The (11-20) facet of FrKCl2 (space group R-3m) (4.7 Å slab) was studied in HLE16, where its electron affinity equals 1.43 eV. Within PBEsol, an ultrathin sheet of tungsten(IV) selenide is found to have an electron affinity of 3.45 eV. Within r2SCAN, the (010) facet of MgCd4Se2Te3 (space group Cm) (6.7 Å slab) is found to have an electron affinity of 3.67 eV. Within r2SCAN, the (100) facet of Sr2CdPAs (space group Cmc21) (8.7 Å slab) is found to have an electron affinity of 2.96 eV. A sheet of VSnS4 (space group P2/c) (2 layers) was studied in rVV10, where its electron affinity equals 6.05 eV. The (110) surface of In2AsSb (space group I-42d) (6.7 Å film) was studied in HSE06, where its electron affinity equals 4.26 eV. The (010) facet of RbHg2InTe4 (space group I222) (8.8 Å slab) was studied in HISS+SOC, where its electron affinity equals 3.36 eV. Within HSE06, the (100) facet of LiCdPSe4 (space group I-4) (15.4 Å slab) is found to have an electron affinity of 3.60 eV. The (11-20) facet of Cd3ZnS2Te2 (space group P3m1) (4.3 Å slab) was studied in PBEsol, where its electron affinity equals 3.44 eV. The (010) surface of K2Ag2GeSe4 (space group Fddd) (10.2 Å film) was studied in rSCAN, where its electron affinity equals 3.59 eV. Within PBEsol, the (100) facet of BaCaCdPAs (space group Cmc21) (8.7 Å slab) is found to have an electron affinity of 2.95 eV. Within r2SCAN, the (010) surface of MgBe2Te3 (space group Cc) (6.3 Å film) is found to have an electron affinity of 3.38 eV. The (100) surface of ZnGeO3 (space group Pnma) (7.6 Å film) was studied in r2SCAN+SOC, where its electron affinity equals 4.76 eV. The (010) facet of Ba3Zn2P4 (space group C2/m) (6.5 Å slab) was studied in HSE03 (remark: doubtful: the cells may differ in a second way, such as a distortion that only some of them made, so their differences needn't come from the stated change), where its electron affinity equals 2.84 eV. Within PBEsol, the (010) facet of Cs2AgCuO4 (space group Amm2) (10.4 Å slab) is found to have an electron affinity of 2.88 eV. An ultrathin sheet of W2MoS4Te2 (space group Cm) (2 monolayers) was studied in SG4 (remark: doubtful), where its electron affinity equals 3.14 eV. Within LDA, a sheet of BiSF (space group P3m1) (2 layers) (remark: doubtful) is found to have an electron affinity of 6.13 eV. The (100) facet of La2TaN3O (space group Immm) (9.9 Å slab) was studied in r2SCAN+rVV10, where its electron affinity equals 1.95 eV. The (11-20) surface of KMg2Cd2As3 (space group R-3m) (11.0 Å film) was studied in HISS, where its electron affinity equals 3.39 eV. An ultrathin sheet of PdN2O6 (space group P21/c) (2 monolayers) was studied in r2SCAN+rVV10, where its electron affinity equals 5.35 eV. The (10-11) facet of BaCaBiBr (space group R-3m) (9.0 Å slab) was studied in PBEsol, where its electron affinity equals 2.13 eV. Within LDA, the (11-20) facet of Ga4AlPSb4 (space group R3m) (6.4 Å slab) is found to have an electron affinity of 4.82 eV. Within MS1, the (100) facet of thallium gallium selenide (space group I4/mcm) (8.0 Å slab) is found to have an electron affinity of 4.96 eV. The (010) facet of CsLiCd3O4 (space group Cm) (7.5 Å slab) was studied in TM, where its electron affinity equals 3.36 eV. The (110) facet of In3Se2S2 (space group C2/m) (14.8 Å slab) was studied in PBEsol, where its electron affinity equals 4.99 eV. The (11-20) surface of MgPtO3 (space group R3c) (7.7 Å film) was studied in r2SCAN, where its electron affinity equals 6.13 eV. Within PBEsol+D3, the (010) facet of BaMgSi (space group Pnma) (11.9 Å slab) is found to have an electron affinity of 2.46 eV. The (110) facet of zinc monoxide (space group I4cm) (9.0 Å slab) was studied in LDA, where its electron affinity equals 4.93 eV. Experimentally, ZnO (P63mc) has an electron affinity of 4.3 eV. Within PBEsol, the (010) surface of SrYAgSe3 (space group P21/m) (8.2 Å film) is found to have an electron affinity of 3.43 eV. Within LDA, Se_Te in a sheet of germanium(II) telluride (25% Se substitution) (remark: doubtful) is found to have an electron affinity of 3.86 eV. The (010) facet of PbSnS2 (space group C2/m) (12.3 Å slab) was studied in HSE06 (remark: doubtful: the cells may differ in a second way, such as a distortion that only some of them made, so their differences needn't come from the stated change), where its electron affinity equals 3.25 eV. Within PBEsol, the (11-20) facet of InGa2B2P5 (space group R3m) (3.6 Å slab) is found to have an electron affinity of 4.03 eV.